DFT results

[PBEsol ΔSCF on r²SCAN+rVV10 geometries] bare β-Ga2O3(010), surface Ga atom (bonded to 5 O; 1.7 Å below the adsorbate-free surface's top heavy atom) beside reacted GaEt3 (split into C4H10Ga (on O) and C2H5 (on Ga)), coverage 0.73 per nm² (remark: its lab check passed, but had no case like this; the surface is metastable, as it has a lower form; its calibration, in a metal, may not carry over; other products may be lower): BE(Ga 2p3/2) relative to E_vac of the surface prior to adsorption (single-line experimental calibration) = 1123.25 eV